Simulation summary

The reaction [C4H10O3P]H* + Hf(OtBu)4 → [C4H10O3P]Hf(OtBu)3* + tBuOH (Hf(OtBu)4 = tetrakis(tert-butoxo)hafnium) at a full inhibitor layer of butylphosphonic acid (bound by BuPO3H2 + OH* → PC4H10O3* + H2O; 3.3 per nm²) on amorphous HfO<sub>2</sub> with 6.7 OH/nm² (cell footprint 1.19 nm²) was studied in HSE06-D3(BJ)//r2SCAN+rVV10 (remark: not checked against measurements; crowded by its periodic images; one patch of a glass that a learned potential made), where its activation barrier (from the adsorbed state) equals 1.37 eV.
The reaction CH(CH3)2* → H* + C3H6(g) (β-hydride elimination; the group's β H atom goes to a surface Ge atom that is two bonds from its site) at the two atoms of one dimer (Ge-CH(CH3)2 and Ge-H) on otherwise clean Si(001)-2×1, with its top layer of Ge (calculated in a cell of 2.36 square nanometers) was studied in RPBE//r2SCAN+rVV10 (remark: not checked against measurements; a spin crossing wasn't calculated; a state with two lone dangling bonds may have a lower, spin-polarized form), where its activation barrier equals 1.75 eV, its reverse barrier (from the adsorbed products) equals 0.63 eV and its overall barrier (largest rise from any state to a later one, desorption included) equals 1.75 eV.
Within rev-vdW-DF2//r2SCAN+rVV10, the etch step (*O)2SiF2 + CHF3(g) → (*O)SiF3 + *OCHF2 (CHF3 breaking the Si-O back bond) on amorphous SiO<sub>2</sub> with an areal fluorine density of 4.1 atoms/nm² (Si center, neighbors before reaction F (1.56 Å), F (1.58 Å), O (1.60 Å) and O (1.61 Å), scission of the 1.61 Å bond, 1.45 nm² cell) (remark: r2SCAN+rVV10 missed its lab check on barriers; one patch of a glass that a learned potential made; one site of one small amorphous model; the surface is metastable, as it has a lower form) is found to have an activation barrier (from the adsorbed state) of 2.46 eV, a transition-state energy (relative to the separated reactants) of 2.17 eV, a reverse barrier of 2.28 eV and an overall barrier (largest rise from any state to a later one) of 2.46 eV.
Within r2SCAN+rVV10, the reaction As-Se + H2O → As-OH + H-Se of one molecule with one As-Se bond in a-As<sub>2</sub>Se<sub>3</sub> (at the bond giving the lowest saddle point located) (remark: barely checked against measurements; a learned potential made the glass; probably about 0.2 eV too low, to judge by coupled cluster on molecules; the molecule may have easier ways to react) is found to have an activation barrier (from the molecule's lowest state beside the bond) of 0.65 eV.
Within r2SCAN+rVV10, the reaction SiH4 → SiH3* + H* on Ge(100)-2×1:H, with a single H on every dimer atom (cell footprint 1.28 nm²) (remark: this method missed its lab check on barriers) is found to have an activation barrier (from the adsorbed state) of 1.96 eV and a transition-state energy (relative to the separated reactants) of 1.75 eV.
The reaction N-H* + TiI4 → N-TiI3* + HI on a-Si<sub>3</sub>N<sub>4</sub> with 4.3 NH<sub>2</sub>/nm² and 4.3 NH/nm² (cell footprint 1.16 nm²) was studied in r2SCAN+rVV10 (remark: this method missed its lab check on barriers; its edge-sharing tetrahedra may be unusually reactive; one patch of a glass that a learned potential made; the slab has a lower form), where its activation barrier (from the adsorbed state) equals 0.45 eV, its transition-state energy (relative to the separated reactants) equals -0.83 eV and its largest barrier from a minimum on the path itself equals 0.82 eV.
The etch step (*Si)2(*SiH)SiF + HF(g) + H2O(g) → (*Si)2SiF2 + *SiH2 + H2O(g) (HF breaking the Si-Si dimer bond, with H2O as the proton's relay; biaxially strained by +2%) on H/Si(100)-(2×1) with H-Si-Si-H dimers (computational cell spanning 1.23 nm² in the surface plane) was studied in RPBE//r2SCAN+rVV10 (remark: r2SCAN+rVV10 missed its lab check on barriers; a higher saddle may lie on the way; the saddle covers only part of the step), where its activation barrier (from the adsorbed state) equals 1.35 eV, its transition-state energy (relative to the separated reactants) equals 1.05 eV and its reverse barrier (from the adsorbed products) equals 2.05 eV.
Within rev-vdW-DF2//r2SCAN+rVV10, the etch step (*F)2(*O)3AlF → the surface without it + AlF3(g) (AlF3 leaving; once the site has reacted with 3 HF) on clean α-Al<sub>2</sub>O<sub>3</sub>(0001) (simulation cell with a 1.37 nm² cross-section parallel to the surface) (remark: not checked against measurements; it's only for a move to another site; the saddle may be that of another motion) is found to have an activation barrier of 3.56 eV.
The reaction Cl(g) + H* → HCl(g) (abstraction by a radical) at a surface Si atom at a step's edge on stepped H-terminated 4H-SiC(000-1) surface with bilayer-high steps (cell cross-section 2.62 nm² parallel to the surface) was studied in RPBE//r2SCAN+rVV10 (remark: r2SCAN+rVV10 missed its lab check on barriers; a barrierless path may exist; a carrier lies partly on the slab's underside; no saddle was found; the surface has already gained unpaired spins), where its activation barrier (from the adsorbed state) equals 0.19 eV.
Within HSE06-D3(BJ)//r2SCAN+rVV10, the reaction SiH2Cl* → SiH2* + Cl* (decomposition of an adsorbed fragment; the group's Cl moves to a surface Si atom that is two bonds from its site, and its Si atom bonds to a surface Si atom that is two bonds from its site) at the two atoms of one dimer (Si-SiH2Cl and Si-Cl) on Si(001)-2×1 surface with a single subsurface C atom beneath the reactive site, otherwise clean (cell cross-section 2.36 nm² parallel to the surface) (remark: r2SCAN+rVV10 missed its lab check on barriers; a state with two lone dangling bonds may have a lower, spin-polarized form; other bonds change too) is found to have an activation barrier of 0.91 eV and a reverse barrier of 0.77 eV.
The reaction Si-C + HF → Si-F + H-C of one molecule with one Si-C bond in organosilicate glass (SiCOH) with 25% of its bridges as Si-CH<sub>2</sub>-Si (Si<sub>32</sub>C<sub>16</sub>O<sub>48</sub>H<sub>32</sub> model) (at the bond giving the lowest saddle point located) was studied in PBE0-D3(BJ) on r2SCAN+rVV10 geometries (remark: barely checked against measurements; the glass is a bond-switching model; probably about 0.2 eV too low, to judge by coupled cluster on molecules), where its activation barrier (from the molecule's lowest state beside the bond) equals 1.68 eV.
Within HSE06-D3(BJ)//r2SCAN+rVV10, the etch step *Mg + *OH + HBr(g) → *Mg-Br + H2O(g) (HBr turning OH into H2O; once the site has reacted with 1 HBr) on uncovered MgO (100) crystal face (computational cell spanning 1.41 nm² in the surface plane) (remark: not checked against measurements; a barrierless path may exist) is found to have an activation barrier (from the adsorbed state) of 1.00 eV, a transition-state energy (relative to the separated reactants) of 0.24 eV, a reverse barrier (from the adsorbed products) of 0.07 eV and an overall barrier (largest rise from any state to a later one, desorption included) of 1.06 eV.